| Crystal | Symmetry | System | Theory | Remark | Result |
|---|---|---|---|---|---|
| MgTi2C | P63/mmc | - | vdW-DF3-opt2 | doubtful: it includes the strain energy of another functional's geometry | formation energy from the elements -0.52 eV per atom |
| monoclinic In₇P₂As₃Sb₂ | Cm | Fe substituting for In (site 1 of 7), substitution level 1/21 | DFT (PBEsol) | doubtful: the moment doesn't fit the electron count, so bands are partly filled on this k-mesh | cell spin magnetic moment 2.558 μB; maximum local spin moment 2.233 μB |
| CsCdVCl6 | P312 | - | TASK | - | maximum local spin moment 2.064 μB |
| rhombohedral PdPbF₆ | R-3 | O substituting for F, substitution level 1/24 | HSE06 hybrid DFT | - | substitution energy 3.00 eV |
| rhombohedral Li₂PdTeO₆ | R3 | neutral O vacancy (site 1 of 2), 40-atom host supercell | r2SCAN meta-GGA | - | mean outward relaxation of the nearest neighbours around the defect 0.106 angstrom; largest displacement of a host atom 0.458 angstrom |
| Cd2GeAs4 | Pnma | Mn substituting for Cd, 1 in 8 | HSE06 hybrid DFT | doubtful: it includes the strain energy of another functional's geometry | substitution energy -0.34 eV |
| monoclinic Zr₄SiC₂ | P2₁/m | neutral Zr vacancy (4-fold site), 28-atom host supercell | r2SCAN meta-GGA | - | mean outward relaxation of the nearest neighbours around the defect 0.187 angstrom; largest displacement of a host atom 0.220 angstrom |
| Rh3In4 | R-3m | - | PET-OMat-S (machine-learned potential) | - | formation energy from the elements -0.38 eV per atom |
| Mg2SnGeN4 | Pmn21 | Pb substituting for Sn, 1 in 4 | DFT (PBEsol) | - | substitution energy 1.87 eV |
| MoNi2 | I4/mmm | (001) surface, 21.5 Å film | r2SCAN+rVV10 | doubtful: it includes the strain energy of another functional's geometry | surface energy γ 2.72 J/m^2 |
| tetragonal Ba₂Au₄AgSi₃ | P-4m2 | - | TM | - | DOS within ~0.4 eV of EF 0.420 states/eV per atom |
| CdCl2-type CoCl₂ | - | 2D slab, 3L | HSE06 hybrid DFT | - | maximum local spin moment 2.677 μB |